Crystal & Space group & System & Functional & V/N [A^3/atom] \\
\hline
Ba2CuO3 (barium copper oxide) & Immm, #71 & +1.2% equibiaxial strain in (001) & PET-OMat-S (machine-learned potential) & 17.9 \\
Sc4SnGeSe2 & P2/m, #10 & - & DFT (LDA) & 20.3 \\
intermetallic BaIrPb & P4/nmm, #129 & under an applied pressure of 6 GPa & DFT-PBEsol & 25.5 \\
CsCuF4 (cesium copper fluoride) & P4/mmm, #123 & - & SCAN & 15.5 \\